Simulation summary

pristine W(110), O atom (in ClOW; bonded to W, and to W of the surface) of reacted WOCl4 (split into ClOW (on W) and 3 × Cl (on W)), 0.88 nm⁻² coverage; r2SCAN+rVV10 (remark: other products may be lower); bonded O–W distance 1.87 Å; bond length between adsorbate O and surface W 1.97 Å; vertical distance above the highest heavy atom of the adsorbate-free surface 2.2 Å